First-principles data

formula, system, functional, remark, "log10 of the site-normalized net reaction rate in s⁻¹ at 150 °C, with competing channels neglected", "log10 of the site-normalized net reaction rate in s⁻¹ at 250 °C, with competing channels neglected", "log10 of the site-normalized net reaction rate in s⁻¹ at 350 °C, with competing channels neglected"
amorphous SiO2 with 4.1 OH/nm², "reaction O-H* + Ru(tmm)(CO)3 → O-Ru(CO)3(tmm·H)* (Ru(tmm)(CO)3 = tricarbonyl(trimethylenemethane)ruthenium) at a full inhibitor layer of (dimethylamino)trimethylsilane (bound by SiMe3(NMe2) + H* → SiC3H9* + C2H7N; 2.8 per nm²), 1.45 nm² slab cell, gas phase at 10 Pa", transition-state theory on ωB97M-V//r2SCAN+rVV10, "not checked against measurements; an unconfirmed saddle; one patch of a glass that a learned potential made; the product can fall back, so it assumes a further step that takes 1 s; the slab has a lower form; with estimated vibrations", -30.1, -27.1, -25.0